Calculated properties

monoclinic CaIn2Ge2 (calcium indium germanide) (C2/m) was studied in HSE06, where its calculated energy band gap equals 0.00 eV.
Within optB88-vdW, Y2Mn2CoCuGe4 (C222) is found to have a calculated energy band gap of 0.00 eV.